DFT results

At the PET-MAD corrected by r2SCAN, by classical dynamics level, NaTlF4 (P4/mmm) (element: F, temperature: 800, vacancies: 0) shows a log₁₀ of the MD-simulated 800 K F self-diffusivity D* (defect-free lattice, DFT-corrected machine-learning potential, may be an upper limit) of -5.13 cm²/s, a logarithm of the fluorine ion conductivity (or its upper limit) in the pristine crystal at 800 K of 0.23 log₁₀ of S/cm and an Arrhenius activation energy of fluorine diffusivity in the pristine bulk crystal from MD simulations using a DFT-corrected machine-learning potential of 0.30 eV.
According to PET-MAD corrected by r2SCAN, by classical dynamics, RbLuBeF6 (P21/m) (remark: an upper limit) has a log₁₀ of the MD-simulated 800 K F self-diffusivity D* (defect-free lattice, DFT-corrected machine-learning potential, may be an upper limit) of -8.29 cm²/s and a logarithm of the fluorine ion conductivity (or its upper limit) in the pristine crystal at 800 K of -3.25 log₁₀ of S/cm.
At the PET-MAD corrected by r2SCAN, by classical dynamics level, Pb2LaF7 (Imm2) (element: F, temperature: 800, vacancies: 0) shows a log₁₀ of the MD-simulated 800 K F self-diffusivity D* (defect-free lattice, DFT-corrected machine-learning potential, may be an upper limit) of -5.17 cm²/s, a logarithm of the fluorine ion conductivity (or its upper limit) in the pristine crystal at 800 K of 0.11 log₁₀ of S/cm and an Arrhenius activation energy of fluorine diffusivity in the pristine bulk crystal from MD simulations using a DFT-corrected machine-learning potential of 0.34 eV.
At the PET-MAD corrected by r2SCAN, by classical dynamics level, BiF3 (Pnma) (remark: an upper limit) shows a log₁₀ of the MD-simulated 800 K F self-diffusivity D* (defect-free lattice, DFT-corrected machine-learning potential, may be an upper limit) of -8.64 cm²/s and a logarithm of the fluorine ion conductivity (or its upper limit) in the pristine crystal at 800 K of -3.57 log₁₀ of S/cm.
At the PET-MAD corrected by r2SCAN, by classical dynamics level, CsPb4LaF12 (C2) (element: F, temperature: 800, vacancies: 0) shows a log₁₀ of the MD-simulated 800 K F self-diffusivity D* (defect-free lattice, DFT-corrected machine-learning potential, may be an upper limit) of -4.83 cm²/s, a logarithm of the fluorine ion conductivity (or its upper limit) in the pristine crystal at 800 K of 0.32 log₁₀ of S/cm and an Arrhenius activation energy of fluorine diffusivity in the pristine bulk crystal from MD simulations using a DFT-corrected machine-learning potential of 0.25 eV.
At the PET-MAD corrected by r2SCAN, by classical dynamics level, K2PbBe2F8 (R-3m) (remark: an upper limit) shows a log₁₀ of the MD-simulated 800 K F self-diffusivity D* (defect-free lattice, DFT-corrected machine-learning potential, may be an upper limit) of -8.29 cm²/s and a logarithm of the fluorine ion conductivity (or its upper limit) in the pristine crystal at 800 K of -3.29 log₁₀ of S/cm.